Calculated properties

## RuZrBa2O6 (P4/mmm, no. 123)
SevenNet-0 (machine-learned potential) results
lowest optical phonon at the zone centre (negative if imaginary): 74.67 cm⁻¹